Compound, Space group, Case, Method, Remark, Result
V_O + N near the interface of a-La2O3 on a-SiO2, -, distance from interface 1 into the amorphous La2O3: 1.8 Å, HSE06, one site in one model; the passivant doesn't stay bonded at the defect; this method missed its lab check, isotropic N-14 hyperfine coupling of the atom with the most spin (charge state +3) 19.0 MHz
the reaction CHCHCC* → C2H2* + C2* on Co/Si-terminated CoSi2(110), -, -, r2SCAN+rVV10//rev-vdW-DF2, the same calculation in rev-vdW-DF2 missed its lab check, activation barrier from the adsorbed reactant 1.07 eV
substitutional N on the O site in amorphous Ga-Zn-O (Ga:Zn = 1:2), -, "in place of an O atom that was bonded to two Ga (1.89, 1.95 Å) and two Zn (2.09, 2.15 Å)", HSE06, "a learned potential made the glass; not checked against measurements, and a related check on crystals missed; one site in one model; may include the glass's own relaxation", transition level above valence band (+1/-1) 1.88 eV
osmium, "P63/mmc, No. 194", "Sn diffusion by exchange with a vacancy, replacing osmium, with an osmium-site vacancy as its partner", r²SCAN, not checked against measurements, migration barrier (within the (001) plane) 3.44 eV; upper bound on the migration barrier (in all three dimensions) 3.59 eV; top of the highest hop in which the guest moves (above the lowest guest-vacancy pair) 1.12 eV; solute-vacancy binding energy (positive if they attract) 0.88 eV
aluminium nitride, -, "Os-for-Al substitution, charge +2, spin 1/2, about Cs symmetry, nucleus: N with 1 Os at 1.88 Å and 3 Al at 1.95 to 1.98 Å, 1.88 Å from the atom with the most spin, mean of 2 alike", r2SCAN on HSE06 geometries, -, quadrupole coupling eQVzz/h of ¹⁴N 1.50 MHz; net spin on the atom (in its Voronoi cell) 0.095 electrons
gaseous Fe(tmeda)(C6H14N3)2 (C6H14N3 has SMILES CC[N-]N=NC(C)(C)C), -, "from the crystal with space group Pna21, 4 formula units per primitive cell, an ordered model of a disordered crystal", r2SCAN on an unrelaxed geometry taken from a crystal, -, energy of the S = 1 state relative to the S = 2 state 84 kJ/mol; energy of the S = 0 state relative to the S = 2 state 89 kJ/mol
an extra Ag atom in amorphous SiO2 with one OH group to six Si, -, mean over cells' lowest sites, r²SCAN, not checked against measurements; the glass is a bond-switching model, transition level above valence band (+1/-1) 4.24 eV
amorphous In-Ga-Zn-O (In:Ga:Zn = 3:2:1), -, "O atom (bonded to 1 In, 1 Ga and 1 Zn; 2.78 Å from the defect) at interstitial H (charge -1; as H on metal; nearest metals Zn at 1.7 Å, In at 1.8 Å, In at 2.6 Å, In at 3.3 Å and Ga at 3.7 Å)", HSE06 on r2SCAN geometries, such values missed their lab check; a learned potential made the glass; usually not the lowest form at this charge, quadrupole coupling C_Q of ¹⁷O 4.56 MHz
"Si(111), with one Cl on each top Si atom", -, "etch step (*Si)3SiCl + NH3(g) → (*Si)3Si(NH2) + HCl(g) (NH3 replacing Cl), 1.15 nm² cell", HSE06-D3(BJ)//r2SCAN+rVV10, not checked against measurements, "adsorption energy before reaction (negative if bound) -0.12 eV; reaction energy (from the separated reactants to the separated products) 0.43 eV; reaction energy (from the separated reactants to the adsorbed products, before desorption) 0.16 eV; desorption energy of the gaseous product 0.27 eV"
amorphous In-Ga-O with In:Ga = 1:1, -, "Ga atom (with a share of the trapped electrons; neighbours O at 1.91, 1.93 and 1.94 Å; nearest metal Ga at 2.45 Å; 1.86 Å from the defect) at an O vacancy (charge 0; the missing O was bonded to 3 Ga; nearest metals Ga at 1.4 Å, Ga at 1.9 Å, Ga at 2.3 Å, In at 3.4 Å and Ga at 3.7 Å)", HSE06 ΔSCF on r2SCAN geometries, not checked against measurements; a learned potential made the glass, core-level Ga 2p binding-energy shift (relative to its element's mean in the defect-free film) -0.50 eV
gaseous NiOCl2, -, -, ωB97M-V//ωB97X-D3(BJ), -, ground-state spin multiplicity 5
O2* on Ir(100), -, -, rev-vdW-DF2, this method missed its lab check, adsorption energy (negative if bound) -2.00 eV; formation energy (against H2O(g) and H2(g)) 2.85 eV
amorphous In-Zn oxide (In:Zn = 1:3), -, "H atom (neighbours Zn at 1.66 Å (which has 3 O), Zn at 1.67 Å (3 O); nearest O at 2.72 and 2.85 Å) at an O vacancy holding one H (charge 0; as H on metal; the missing O was bonded to 4 Zn; nearest metals Zn at 1.9 Å, Zn at 2.1 Å, Zn at 2.1 Å, Zn at 2.7 Å and Zn at 3.3 Å)", r²SCAN, not checked against measurements; a learned potential made the glass; the structure isn't a minimum in HSE06; it may ionize in a larger cell; this form is never the stable one in HSE06, isotropic ¹H hyperfine coupling 8.8 MHz; principal ¹H hyperfine value (smallest in size) 8.1 MHz; principal ¹H hyperfine value (middle in size) 8.3 MHz; principal ¹H hyperfine value (largest in size) 10.0 MHz
amorphous In-Ga-O with In:Ga = 1:2, -, hydroxyl's O at interstitial H (charge +1), r2SCAN with a full core hole, such values missed their lab check; a learned potential made the glass; some sites aren't minima in HSE06; some sites include a lasting rearrangement of the glass, "shift of the centroid of the O K-edge absorption (relative to the same atom without the defect, mean over 32 sites) 0.97 eV; shift of the centroid of the O K-edge absorption (relative to the same atom without the defect, lowest of 32 sites) 0.56 eV; shift of the centroid of the O K-edge absorption (relative to the same atom without the defect, highest of 32 sites) 1.43 eV; scatter (1σ) of the shift of the centroid of the O K-edge absorption (over 32 sites) 0.23 eV; shift of the centroid of the O K-edge absorption (relative to the same atom without the defect, mean over the 7 sites where it's bonded to 2 Ga) 0.96 eV; shift of the centroid of the O K-edge absorption (relative to the same atom without the defect, mean over the 7 sites where it's bonded to 2 In and 1 Ga) 0.97 eV"
bare GaAs(110), -, "N atom (in C6H14N; bonded to 2 C, and to Ga of the surface) of the adsorbed product of the step SiH3(NiPr2) → SiH3* + NiPr2*, coverage 0.74 per nm²", HSE06 ΔSCF on r2SCAN+rVV10 geometries, "its lab check passed, but had no case like this; the product may have lower forms", "core-level N 1s binding energy (from the vacuum level of the adsorbate-free surface, calibrated to one measured line) 401.75 eV"
InGaZnO4, P2/m, "Li on Zn's site next to W on In's site, Ga and Zn ordered in rows, charge +1, spin 1/2, on the In site with 6 O at a mean 2.19 Å, about C1 symmetry, nucleus: O with 1 W at 2.04 Å, 1 Zn at 2.05 Å and 2 In at 2.19 to 2.24 Å, 2.04 Å from the atom with the most spin", HSE06, sensitive to the k-mesh, net p spin on the atom (in its PAW sphere) 0.011 electrons